First-principles data

Formula & Space group & System & Functional & Result & expt. \\
\hline
rhombohedral Y4AgZn3 & R-3m, rhombohedral & - & r2SCAN+rVV10 & shear modulus 35 GPa; Young's modulus 90 GPa & - \\
trigonal LiSn4Te7 & P-3m1, trigonal & - & r2SCAN+rVV10 & formation energy -0.33 eV/atom & - \\
tetragonal Ca2Zn7Ga & P-4m2, tetragonal & - & r2SCAN meta-GGA & shear modulus 22 GPa; Young's modulus 60 GPa & - \\
trigonal Mg2ZnO3 & P-3m1, trigonal & - & Boltzmann equation in the hybrid HSE06 & share of the lattice thermal conductivity that is tunnelling between modes at 300 K by the Boltzmann equation in HSE06 4.19 %; ratio of the best direction's lattice thermal conductivity to the worst's at 300 K by the Boltzmann equation in HSE06 1.57; lattice thermal conductivity in its worst direction at 300 K by the Boltzmann equation in HSE06 8.76 W/(m K); mean width of the phonons, as a share of their frequency, at 300 K by the Boltzmann equation in HSE06 2.01 %; mean lattice thermal conductivity in HSE06 at 300 K 12.1 W/(m K) & - \\
alpha-Mg2V2O7 & - & - & HSE06 hybrid DFT & computed least direct gap 4.91 eV; density 3.38 g/cm³; energy above competing phases 11 meV/atom & Mg2V2O7 (triclinic, P-1): density = 3.1 g/cm³ \\
tetragonal LiAlTe2 & I-42d, tetragonal & temperature: 300, mass of: Li, mass: 107.9 & Boltzmann equation in r2SCAN+rVV10, with Li's mass set to 107.9 & share of the lattice thermal conductivity that is tunnelling between modes at 300 K by the Boltzmann equation in r2SCAN, with one element's mass changed 2.79 %; share of the heat-carrying phonons' scattering that is by four-phonon collisions at 300 K by the Boltzmann equation in r2SCAN, with one element's mass changed 13.3 %; free path beyond which half of the heat is carried at 300 K by the Boltzmann equation in r2SCAN, with one element's mass changed 101.0 nm; lattice thermal conductivity along a at 300 K by the Boltzmann equation in r2SCAN, with one element's mass changed 2.65 W/(m K); lattice thermal conductivity along b at 300 K by the Boltzmann equation in r2SCAN, with one element's mass changed 2.65 W/(m K); lattice thermal conductivity along c at 300 K by the Boltzmann equation in r2SCAN, with one element's mass changed 3.03 W/(m K) & - \\
tetragonal AgInGeS4(301) & I-4, tetragonal & - & r2SCAN+rVV10 & surface energy 0.58 J/m2 & - \\
Cd2MnTe3 & P3m1 & - & r2SCAN+rVV10 & magnetic moment 0.00 μB/atom & - \\
monoclinic MnAs2S4 & C2/m, monoclinic & - & r2SCAN+rVV10 & bulk modulus 29 GPa & - \\
orthorhombic Ba3CeSe7 & Imm2, orthorhombic & - & r2SCAN's bands fitted to HSE06's (with spin-orbit coupling) & band gap of the bands used, in HSE06 with spin-orbit coupling 1.58 eV & - \\
monoclinic SnSi2Te6 & C2/c, monoclinic & - & r2SCAN+rVV10 & lattice thermal conductivity in its best direction at 300 K by the Boltzmann equation in r2SCAN 0.87 W/(m K) & - \\
cubic ZrRhSb & F-43m, cubic & - & HSE06 hybrid DFT & volume 20.5 Å³/atom & - \\